According to r2SCAN+rVV10, Fm-3m AgCl (100) covered by Pbam Bi2Al4O9 (001) has an interface separation energy of 0.546 J m-2, a shortest distance across the interface of 2.36 Å and an interfacial dipole shift of -0.873 eV.
According to r2SCAN+rVV10 with HSE06 band edges, a Pnma GdGaO3 (001)/Immm Rb2PtS2 (001) stack (remark: 4f levels left out) has a ΔEv (film relative to the substrate) of -4.08 eV and a ΔEc (film relative to the substrate) of -0.670 eV.
At the r2SCAN+rVV10 level, Fd-3m Si (110) covered by R-3m Sr3P2O8 (0001), lattice match 2 shows an interface separation energy of 0.272 J m-2, a shortest distance across the interface of 3.28 Å and an interfacial dipole shift of -0.906 eV.
At the r2SCAN+rVV10 with HSE06 band edges level, the Fm-3m Ag (100)/I4/mmm Rb2HgO2 (001) interface, lattice match 2 (remark: this method failed a lab check: a barrier's change between two metals on one substrate) shows an electron barrier height of 2.57 eV and a hole barrier height of 0.827 eV.
According to r2SCAN+rVV10 with HSE06 band edges, a R-3m CuGaO2 (01-12)/Pbca PdSe2 (001) stack has a ΔEv (film relative to the substrate) of -0.900 eV.
According to r2SCAN+rVV10 with HSE06 band edges, P21/c MoO2(10-1) on P-4m2 AlInP2(100) [zincblende (110)] (remark: this method failed a lab check: a barrier's change between two metals on one substrate) has an electron barrier height of 1.28 eV and a hole barrier height of 0.902 eV.
According to r2SCAN+rVV10, Pm-3m PbTiO3 (100) covered by Fm-3m PbTe (100) has an interface separation energy of 0.516 J m-2, a shortest distance across the interface of 2.72 Å and an interfacial dipole shift of 0.340 eV.
According to r2SCAN meta-GGA, La2ZrO5 in Pnma has a B0 of 144 GPa.
According to r2SCAN+rVV10, P-31m Ta2N (0001) covered by P63/mmc V2AlC (0001) has an interface separation energy of 5.67 J m-2, a shortest distance across the interface of 2.54 Å and a contact potential difference Φ(film) − Φ(substrate) of -0.0689 eV.
According to r2SCAN+rVV10, Pbam Pb3O4 (100) covered by Im-3m Ta (100) (remark: this method failed a lab check: work of separation) has an interface separation energy of 3.74 J m-2.
According to r2SCAN+rVV10, R-3m SrCN2 (01-12) covered by F-43m GaAs (110) has an interface separation energy of 0.911 J m-2, a shortest distance across the interface of 2.18 Å and an interfacial dipole shift of 2.75 eV.
According to r2SCAN+rVV10 with HSE06 band edges, a GaSe/InSe heterobilayer has a ΔEc (top layer relative to the bottom layer) of 0.726 eV.